DFT results

r2SCAN gives zirconium mononitride [Fm-3m] ((111) biaxial tension, equal in-plane strains, zero out-of-plane normal stress) a stiffness of the softest long-wavelength acoustic mode at 10% biaxial strain of 68.0 GPa.
r2SCAN predicts that scandium trialuminide [Pm-3m] (L1₂ structure, superimposed hydrostatic pressure of 8 GPa, [111] tension, other stresses relaxed, stress and strain relative to the pressurized cell) has a minimum eigenvalue of the acoustic tensor at 17.5% tensile strain of 12.1 GPa.